When Li4Pt (I4/m, tetragonal) is calculated with DFT (r2SCAN), the imaginary part of the interband dielectric function at 3 eV is 5.7 and the imaginary part of the interband dielectric function at 5 eV is 2.7.

We ran r²SCAN+rVV10 on RbK2NaBr4 (Cmcm, orthorhombic) and found that its c-axis hole mass m_h,c is 3.5 m_e and its hole effective mass along the a axis is 12 m_e.

We ran DFT (r2SCAN) on Ni2Cu5Zn5 (C2/m, monoclinic) and found that its ΔH_f is -0.11 eV per atom.

We ran DFT (r2SCAN) on the 121Sb nuclear gamma resonance (NGR) spectrum of HfZr2Sn4Sb2 (C2, monoclinic) and found that its Sb isomer shift δ (vs. InSb) is -0.14 mm/s, its Mössbauer quadrupole coupling of antimony is 6.40 mm/s, its main component V_zz of the EFG tensor at Sb is 14.6 ×10²¹ V/m² and its EFG asymmetry parameter η at the Sb site is 0.99.

When CeAgOTe (P4/nmm, tetragonal) is calculated with DFT (r2SCAN), the m_e* is 4.10 m_e.

We ran DFT (r2SCAN) on Y5Al2Sn (I4/mcm, tetragonal) and found that its main component V_zz of the EFG tensor at Al is -1.11 ×10²¹ V/m², its EFG asymmetry parameter η at the Al site is 0.95, its Al NQCC (absolute value) is 3.93 MHz, its maximum aluminum nuclear quadrupole resonance (NQR) frequency is 1.05 MHz, its main component V_zz of the EFG tensor at Sn is 1.39 ×10²¹ V/m² and its EFG asymmetry parameter η at the Sn site is 0.00.

We ran DFT (r2SCAN) on LaIrCuZn (R3m, rhombohedral) and found that its minimum iridium–zinc bond distance d_min is 2.52 angstrom, its minimum copper–zinc bond distance d_min is 2.56 angstrom and its minimum lanthanum–copper bond distance d_min is 2.87 angstrom.

When MoIrSi (Pnma, orthorhombic) is calculated with DFT (r2SCAN), the main component V_zz of the EFG tensor at Mo is -5.62 ×10²¹ V/m², the EFG asymmetry parameter η at the Mo site is 0.50, the Mo NQCC (absolute value) is 2.99 MHz, the maximum molybdenum nuclear quadrupole resonance (NQR) frequency is 0.858 MHz, the main component V_zz of the EFG tensor at Si is -0.94 ×10²¹ V/m² and the EFG asymmetry parameter η at the Si site is 0.71.

We ran DFT (r2SCAN) on NbRuPtCu (Pmmm, orthorhombic) and found that its R at λ = 450 nm is 64 %, its R at λ = 550 nm is 64 %, its R at λ = 633 nm is 64 % and its R at λ = 650 nm is 64 %.

We ran DFT (r2SCAN) on Ca2AgIn (P4/mmm, tetragonal) and found that its product of resistivity and electron mean free path along the least favourable axis is 12.7 ×10⁻¹⁶ Ω m².

We ran r²SCAN+SOC on RbSrVCl6 (P312, trigonal) and found that its orbital moment per V atom (M ∥ c) is -0.021 μ_B and its m_orb(V) for M ∥ [1 −1 0] is -0.037 μ_B.

When Mg2FeWO6 (P2_1/c, monoclinic) is calculated with r²SCAN+U shifted to the HSE06 gap, the static index of refraction (electronic only) is 2.20, the ε_∞ is 4.85, the real refractive index (589 nm) is 2.35, the optical anisotropy Δn in the long-wavelength limit is 0.057, the double refraction for 589 nm light is 0.083 and the direct absorption onset at α = 1 μm⁻¹ is 2.45 eV.

When K3AgPu2S6 (C2/m, monoclinic) is calculated with r²SCAN+rVV10, the E above hull is 32 meV atom⁻¹, the E_coh is 4.18 eV per atom, the volumetric mass density is 4.95 g cm⁻³ and the formation energy per atom including spin-orbit coupling is -1.548 eV per atom.

We ran DFT (r2SCAN) on Ba2YVO6 (Fm-3m, cubic) and found that its m_e* is 1.10 m_e.

We ran r²SCAN+rVV10 on AgIn2AsSe2 (I-4m2) and found that its electron occupation of the 4d subshell per silver atom is 9.8, its occupied Ag 4d band center relative to the valence band maximum is -3.31 eV, its electron occupation of the 5s subshell per indium atom is 1.0, its occupied In 5s band center relative to the valence band maximum is -6.18 eV, its electron occupation of the 5p subshell per indium atom is 1.6 and its electron occupation of the 4s subshell per arsenic atom is 1.5.

We ran hybrid DFT (HSE06) on AcPtGeO6 (P312) and found that its largest sphere-integrated Pt moment magnitude is 0.35 μ_B and its largest sphere-integrated O moment magnitude is 0.19 μ_B.